- AlGa₂N₃ (Cc): PBE hole effective mass (harmonic mean over directions) 0.467 mₑ
- OsCo (Pm-3m), on the lattice of FeCo: PBEsol net magnetization 0.58 μB/atom
- Ti2GeO6 (C222): PBE (remark: doubtful) average nearest-neighbor distance at the 4-coordinate Ge site 1.757 Å
- C₄NbTa₃ (C2/m), (001) biaxial strain, ε = +3%: PET-OMAD-S (machine-learned potential) strain energy 31.87 meV per atom, average in-plane stress (tensile positive) 15.31 GPa